Computed values

DFT-PBEsol gives the (010) surface of Pt2NiCuAl6 in Cm (6.2 Å film) a work function of 4.66 eV. DFT-r2SCAN gives Cs4Ga2H8ClF in I4/mmm a theoretical band gap of 1.29 eV. DFT-PBEsol gives intermetallic LaAu in Pnma, orthorhombic a density of states within about 0.2 eV of the Fermi level of 0.809 states/eV per atom. DFT (LDA) predicts that intermetallic MgCd$_{5}$Ga$_{2}$ in Amm2, orthorhombic has a theoretical band gap of 0.00 eV.